Computed values

Calculations on Y incorporated on the C sublattice in 3C-carborundum (q = +3, Y relaxed off-site, no electron–phonon scattering) with HSE06 (partly with r2SCAN force constants) + T-matrix and Boltzmann transport (remark: the same calculation in r2SCAN missed its lab check on dopants that give free carriers; the defect's scattering is probably a little low; may not be converged in the phonon mesh; from a small supercell, whose images affect the defect strongly) yield a lattice thermal conductivity κL (300 K, 1e17 defects/cm³) of 537 W m-1 K-1, a phonon thermal conductivity at 300 K and a defect density of 1 × 10¹⁸ cm⁻³ of 505 W m-1 K-1, a lattice heat conductivity for 1 × 10¹⁹ defects per cubic centimeter at 300 K of 354 W m-1 K-1 and a 300 K lattice thermal conductivity at a defect density of 1E20 cm-3 of 136 W m-1 K-1. Calculations on a substitutional Ce impurity in cubic carbon (C) (space group Fd3̄m) (defects of charge +2 at 1 × 10²⁰ cm⁻³, no scattering by free electrons or holes) with HSE06 (partly with r2SCAN force constants) + T-matrix and Boltzmann transport (remark: the same calculation in r2SCAN missed its lab check on dopants that give free carriers; from a small supercell, whose images affect the defect strongly) yield a phonon thermal conductivity kph at 300 K for a Casimir length of 20 nm of 59.0 W m-1 K-1, a phonon thermal conductivity kph at 300 K for a Casimir length of 100 nm of 144 W m-1 K-1 and a phonon thermal conductivity kph at 300 K for a Casimir length of 1000 nm of 241 W m-1 K-1. Calculations on Na incorporated on the Al sublattice in α-aluminum(III) oxide (space group R3̄c) (q = -2, defect density 1×10²⁰ cm⁻³, without phonon-carrier scattering, orientational average) with PBEsol (partly with r2SCAN force constants) + T-matrix and Boltzmann transport (remark: the same calculation in r2SCAN missed its lab check on dopants that give free carriers; the defect's scattering is probably a little low) yield a phonon thermal conductivity kph at 300 K for a Casimir length of 20 nm of 11.0 W m-1 K-1, a phonon thermal conductivity kph at 300 K for a Casimir length of 100 nm of 17.9 W m-1 K-1 and a phonon thermal conductivity kph at 300 K for a Casimir length of 1000 nm of 26.4 W m-1 K-1. Calculations on Au incorporated on the Al sublattice in wurtzite aluminium nitride (orientation-averaged, defect charge +1, spin moment 3 μB, concentration 1·10²⁰ cm⁻³, neglecting scattering by free electrons and holes) with r2SCAN + T-matrix and Boltzmann transport (remark: this method missed its lab check on dopants that give free carriers; the defect's scattering is probably a little low; leaves out scattering by the defect's spin or reorientation) yield a lattice thermal conductivity at 300 K with defect scattering from force-constant changes only of 178 W m-1 K-1.